Au by DFT (PBE) → average DOS within approximately ±0.4 eV of the Fermi level 0.326 states/eV per atom, intraband plasma frequency ωp (isotropic average) 8.691 eV, ρ0λ averaged over transport directions 8.764 10⁻¹⁶ Ω m²; vs experimental value: plasma energy = 9.03 eV
ordered In0.8Ga0.2P(100) (space group Imm2, orthorhombic), 8.2-Å-thick slab by DFT (PBEsol) → VBM depth below vacuum 5.3 eV
α-cristobalite O2Si(001), 5.3-Å-thick slab by DFT (LDA) → calculated bandgap energy 3.3 eV; vs experimental value: bulk O2Si (phase not stated): band gap = 8.8 eV
Al5As7Ga3P (space group Cm, monoclinic) by GFN1-xTB (tight binding) → B0 64 GPa
AlCl4Cr3O4 (space group Amm2, orthorhombic), sheet, 1 monolayer by DFT (LDA) → maximum local spin moment 3.052 μ_B
CrSi6Ti2(001) (space group C222, orthorhombic), 19.3-Å-thick slab by DFT (PBE) (remark: doubtful) → average DOS within approximately ±0.2 eV of the Fermi level 0.582 states/eV per atom
Co4SiGe3 (space group R3), Zn substituting for Co (next to 6 Co, 6 Ge and 1 Si), under +1% of biaxial strain in the (0001) plane ({111} on the underlying cubic axes), 6.25% Zn by DFT (PBE) → a 6.568 Å, lattice parameter c 7.937 Å, mean distance between the dopant and its 13 nearest neighbours 2.679 Å, volume change per atom 1.172 %
AlGaSeTe, sheet by PET-OMAD-S (machine-learned potential) → formation energy from the elements -0.4 eV/atom